DFT (r2SCAN) predicts that tetragonal Sc5Rh4Si10 in P4/mbm has a resistivity times mean free path along worst axis of 45.1 ×10⁻¹⁶ Ω m². DFT (r2SCAN) gives monoclinic Sr3IrZn3 in C2/m a resistivity times mean free path along worst axis of 36.6 ×10⁻¹⁶ Ω m². DFT (r2SCAN) gives hexagonal Hf4GaC2As in P-6m2 a resistivity times mean free path along worst axis of 51.8 ×10⁻¹⁶ Ω m². DFT (r2SCAN) predicts that orthorhombic V17Mn3Si12 in Amm2 has a resistivity times mean free path along worst axis of 32.8 ×10⁻¹⁶ Ω m² and a spin polarisation of current of -10 %. DFT (r2SCAN) predicts that Cr2MnAuN in Pmm2 has a resistivity times mean free path along worst axis of 35.2 ×10⁻¹⁶ Ω m². DFT (r2SCAN) gives tetragonal Mg3RhPd2 in P4/mmm a resistivity times mean free path along worst axis of 16.9 ×10⁻¹⁶ Ω m². r²SCAN+rVV10 gives Ba4RhAg in C2/c a resistivity times mean free path along worst axis of 103 ×10⁻¹⁶ Ω m². DFT (r2SCAN) gives hexagonal DyMn6Ge6 in P6/mmm a resistivity times mean free path along worst axis of 91.7 ×10⁻¹⁶ Ω m². DFT (r2SCAN) gives Co2Ni3 in I4/mmm a resistivity times mean free path along worst axis of 9.39 ×10⁻¹⁶ Ω m² and a spin polarisation of current of 52 %. DFT (r2SCAN) gives orthorhombic LaPd5In2 in Immm a resistivity times mean free path along worst axis of 30.4 ×10⁻¹⁶ Ω m². DFT (r2SCAN) gives orthorhombic Y3Mg2AgAu2In in Amm2 a resistivity times mean free path along worst axis of 32.4 ×10⁻¹⁶ Ω m². DFT (r2SCAN) gives orthorhombic HfPt2Cu in Pmmn a resistivity times mean free path along worst axis of 21.8 ×10⁻¹⁶ Ω m². DFT (r2SCAN) gives YbNiGe in Pnma a resistivity times mean free path along worst axis of 25.1 ×10⁻¹⁶ Ω m². DFT (r2SCAN) predicts that monoclinic Ag5SbO4 in C2/m has a resistivity times mean free path along worst axis of 103 ×10⁻¹⁶ Ω m². DFT (r2SCAN) gives tetragonal BaSr2Al in P4/mmm a resistivity times mean free path along worst axis of 731 ×10⁻¹⁶ Ω m². DFT (r2SCAN) predicts that orthorhombic CaLuNi2Al4 in Amm2 has a resistivity times mean free path along worst axis of 20.0 ×10⁻¹⁶ Ω m².